{"compound": "hexagonal MnSe (manganese(II) selenide)", "space_group": "P6₃/mmc", "system": "+1% uniaxial strain along [0001]", "experiment": "unstrained MnSe (NaCl type, Fm-3m): band gap 2.5 eV", "method": "HSEsol", "computed VBM–CBM gap [eV]": 1.48}
{"compound": "ZnSnP2", "space_group": "Aem2", "experiment": "ZnSnP2 (I-42d): band gap 1.66 eV", "method": "DFT-LDA", "computed VBM–CBM gap [eV]": 0.49}
{"compound": "hexagonal C₂SiTi", "space_group": "P6₃mc", "system": "-1.5% uniaxial strain along [0001]", "method": "GW (G₀W₀@PBE)", "computed VBM–CBM gap [eV]": 1.70}
{"compound": "Y2Se3", "space_group": "Pnma", "system": "+2% biaxial strain in the (001) plane", "method": "HSE06@PBE", "computed VBM–CBM gap [eV]": 1.22}